Formula & System & Theory & Remark & Result \\
\hline
perovskite polymorph of GdScO$_3$ & (111) film at -2% biaxial strain, space group P21/c & r²SCAN+rVV10 & not checked against measurements & E(strained) − E(stress-free) 41.1 meV per formula unit; average in-plane stress (tensile positive) -4.4 GPa \\
Ruddlesden-Popper Sr4Ti3O10 & (001) film clamped to the lattice of LaNiO3, space group Cmce & r²SCAN+rVV10 & not checked against measurements; the Ruddlesden-Popper cell can't hold tilts that may lower it & E(strained) − E(stress-free) 219.8 meV per formula unit; average in-plane stress (tensile positive) -7.4 GPa; in-plane biaxial strain (tensile positive) -2.25 % \\